Calculated properties

H_i in a-In-Ga-Sn-O (In:Ga:Sn = 4:1:1), 155-atom sample no. 6 by DD-PBE0 (remark: a learned potential made the glass; the activation energy is too high, to judge by measurements on In-Ga-Zn oxides) => long-range diffusion barrier relative to the most stable site, q = +1 1.54 eV
interstitial H in amorphous In2O3 (in cells of 150 atoms), 150-atom sample no. 1 by DD-PBE0 (remark: a learned potential made the glass; the activation energy is too high, to judge by measurements on In-Ga-Zn oxides) => long-range diffusion barrier relative to the most stable site, q = +1 1.28 eV
H interstitial in amorphous In-Ga-O (In:Ga = 1:2), 180-atom sample no. 2 by HSE (remark: a learned potential made the glass; the activation energy is too high, to judge by measurements) => long-range diffusion barrier relative to the most stable site, q = +1 1.19 eV
O-site vacancy in amorphous quaternary In–Ga–Zn–O, In:Ga:Zn = 5:1:3, 168-atom sample no. 2 by HSE (remark: a learned potential made the glass; not checked against measurements; corrected for the glass's own relaxation) => long-range diffusion barrier relative to the most stable site, q = +2 1.54 eV